First-principles data

Task: estimate the r²SCAN+U result for Ac2 Fe1 O7 Sb1 [Imma, #74].
Answer: net moment 0.00 μB per atom

Task: estimate the r2SCAN result for Ga2 Ti2 W1 [P4/mbm, #127].
Answer: reflectance (450 nm) 48 %, reflectance (550 nm) 48 %, reflectance (633 nm) 47 % and reflectance (650 nm) 48 %

Task: estimate the r2SCAN result for Au1 Pt3 Si4 Sr2 [P-4m2, #115].
Answer: states at the Fermi level per eV per atom of its element (Sr 4d) 0.40, states at the Fermi level per eV per atom of its element (Pt 5d) 0.24, states at the Fermi level per eV per atom of its element (Au 5d) 0.14 and states at the Fermi level per eV per atom of its element (Si 3p) 0.43

Task: estimate the r²SCAN+rVV10 result for Ag1 Al4 In1 Se8 [C2, #5].
Answer: theoretical least direct gap slope with log volume -1.91 eV and hydrostatic bulk modulus 41.1 GPa